Simulation summary

G0W0 from r2SCAN run on BCF4N (#62) finished: calculated least direct gap by G0W0 with spin-orbit coupling = 12.62 eV, calculated excess of the least direct gap over the band gap by G0W0 with spin-orbit coupling = 0.03 eV
G0W0 from r2SCAN (with r2SCAN's spin-orbit coupling added) run on AsCaNa (#189) finished: calculated least direct gap by G0W0 with spin-orbit coupling = 2.03 eV, calculated excess of the least direct gap over the band gap by G0W0 with spin-orbit coupling = 0.00 eV
G0W0 from r2SCAN (with r2SCAN's spin-orbit coupling added) run on AsS2 (#4) finished: calculated least direct gap by G0W0 with spin-orbit coupling = 2.36 eV, calculated excess of the least direct gap over the band gap by G0W0 with spin-orbit coupling = 0.00 eV
G0W0 from r2SCAN (with r2SCAN's spin-orbit coupling added) run on Ba2GeTe2Se2 (Pnma) finished: calculated least direct gap by G0W0 with spin-orbit coupling = 2.08 eV, calculated excess of the least direct gap over the band gap by G0W0 with spin-orbit coupling = 0.00 eV
G0W0 from r2SCAN run on boron nitride (BN) (#160) finished: calculated least direct gap by G0W0 with spin-orbit coupling = 10.35 eV, calculated excess of the least direct gap over the band gap by G0W0 with spin-orbit coupling = 2.32 eV
G0W0 from r2SCAN (with r2SCAN's spin-orbit coupling added) run on antimony dioxide (SbO2) (#5) finished: calculated least direct gap by G0W0 with spin-orbit coupling = 4.71 eV, calculated excess of the least direct gap over the band gap by G0W0 with spin-orbit coupling = 0.10 eV
G0W0 from r2SCAN (with r2SCAN's spin-orbit coupling added) run on Ag2BaS4Si (#121) finished: calculated least direct gap by G0W0 with spin-orbit coupling = 2.84 eV, calculated excess of the least direct gap over the band gap by G0W0 with spin-orbit coupling = 0.67 eV
G0W0 from r2SCAN (with r2SCAN's spin-orbit coupling added) run on ordered GaSe0.75S0.25 (#156) finished: calculated least direct gap by G0W0 with spin-orbit coupling = 2.29 eV, calculated excess of the least direct gap over the band gap by G0W0 with spin-orbit coupling = 0.00 eV
G0W0 from r2SCAN (with r2SCAN's spin-orbit coupling added) run on silver metaniobate (AgNbO3) (#15) finished: calculated least direct gap by G0W0 with spin-orbit coupling = 3.95 eV, calculated excess of the least direct gap over the band gap by G0W0 with spin-orbit coupling = 0.10 eV
G0W0 from r2SCAN (with r2SCAN's spin-orbit coupling added) run on BiVO4 (P21/m) finished: calculated least direct gap by G0W0 with spin-orbit coupling = 2.53 eV, calculated excess of the least direct gap over the band gap by G0W0 with spin-orbit coupling = 0.36 eV
G0W0 from r2SCAN run on Al2N3Sc (#36) finished: calculated least direct gap by G0W0 with spin-orbit coupling = 4.85 eV, calculated excess of the least direct gap over the band gap by G0W0 with spin-orbit coupling = 0.00 eV
G0W0 from r2SCAN (with r2SCAN's spin-orbit coupling added) run on As2Te3 (P63) finished: calculated least direct gap by G0W0 with spin-orbit coupling = 1.36 eV, calculated excess of the least direct gap over the band gap by G0W0 with spin-orbit coupling = 0.00 eV
G0W0 from r2SCAN (with r2SCAN's spin-orbit coupling added) run on Bi2O3 (Cmc21) finished: calculated least direct gap by G0W0 with spin-orbit coupling = 4.04 eV, calculated excess of the least direct gap over the band gap by G0W0 with spin-orbit coupling = 0.25 eV
G0W0 from r2SCAN (with r2SCAN's spin-orbit coupling added) run on HfSe3Sn (#62) finished: calculated least direct gap by G0W0 with spin-orbit coupling = 1.81 eV, calculated excess of the least direct gap over the band gap by G0W0 with spin-orbit coupling = 0.00 eV
G0W0 from r2SCAN (with r2SCAN's spin-orbit coupling added) run on BeF4O3Te2 (#31) finished: calculated least direct gap by G0W0 with spin-orbit coupling = 6.55 eV, calculated excess of the least direct gap over the band gap by G0W0 with spin-orbit coupling = 0.13 eV
G0W0 from r2SCAN (with r2SCAN's spin-orbit coupling added) run on Br3Cl6Sb (#2) finished: calculated least direct gap by G0W0 with spin-orbit coupling = 3.51 eV, calculated excess of the least direct gap over the band gap by G0W0 with spin-orbit coupling = 0.02 eV
G0W0 from r2SCAN run on S6O18 (R-3) finished: calculated least direct gap by G0W0 with spin-orbit coupling = 9.60 eV, calculated excess of the least direct gap over the band gap by G0W0 with spin-orbit coupling = 0.00 eV
G0W0 from r2SCAN run on C3F18LiP (#2) finished: calculated least direct gap by G0W0 with spin-orbit coupling = 14.00 eV, calculated excess of the least direct gap over the band gap by G0W0 with spin-orbit coupling = 0.00 eV
G0W0 from r2SCAN (with r2SCAN's spin-orbit coupling added) run on OsSbTe (Pbca) finished: calculated least direct gap by G0W0 with spin-orbit coupling = 0.79 eV, calculated excess of the least direct gap over the band gap by G0W0 with spin-orbit coupling = 0.00 eV